Computed values

Crystal; Space group; System; Theory; V/N [Å^3/atom]
Ca1 Cd1 Cl6 In2; R3; -; DFT-HSE06; 30
C4H12F2CuN20; P4nc; -; r2SCAN+D3(BJ)-ATM; 9
Al2 Ga2 In1 Sb5; Cc; -; DFT-PBEsol; 30
CdCr2VO6; R3; +2% uniaxial strain along [11-20]; MACE-MPA-0 (machine-learned potential); 11